Q: What does PBEsol give for Si: silicon with 1 As added and 3 Si removed, in charge state −1, structure 17593b?
A: The energy relative to the initial configuration is -0.32 eV.